* orthorhombic Mn₂Pt₃Ni₃ (Pmmm): DFT-PBEsol ΔE_f -0.24 eV/atom
* monoclinic Ti₄PtSi₃ (Pm): MS2 (remark: doubtful: it includes the strain energy of another functional's geometry) ΔE_f -0.67 eV/atom
* orthorhombic ordered InSe₀.₅S₀.₅ (Pnma): r2SCAN+rVV10 (remark: doubtful: it includes the strain energy of another functional's geometry) ΔE_f -0.69 eV/atom
* trigonal TaWCrP₃ (P3m1): DFT (r2SCAN) (remark: doubtful: it includes the strain energy of another functional's geometry) ΔE_f -0.55 eV/atom
* InGaSb2 (P3m1): DFT (LDA) ΔE_f -0.10 eV/atom
* Li18Si3Ge5 (P3m1): DFT-PBE ΔE_f -0.31 eV/atom
* monoclinic ordered Cs₀.₅Rb₀.₅Cl₄ (Pc): PET-OMat-S (machine-learned potential) ΔE_f -1.07 eV/atom
* trigonal AlB₅N₄P₂ (P3m1): DFT (LDA) ΔE_f -0.44 eV/atom